formula	space group	method	compression modulus [GPa]
EuPdSi	P213	r²SCAN	81
Ir2GeSi	P2_1/m, monoclinic	r²SCAN	200